| Compound | Symmetry | Case | Method | Result |
|---|---|---|---|---|
| BiMn2O2(PO4) | Pnma, No. 62 | - | r²SCAN+U | dω_max/dP 5.3 cm-1/GPa; Grüneisen parameter of the highest-frequency mode 0.42; min. Grüneisen γ (modes ≥ 50 cm-1) -8.3; bulk modulus (K) 88 GPa |
| orthorhombic BaSi2 | Pnma | at 600 K | r2SCAN meta-GGA | phonon thermal conductivity along the a axis 0.71 W/mK; phonon thermal conductivity along b 0.84 W/mK; κL,c 0.78 W/mK |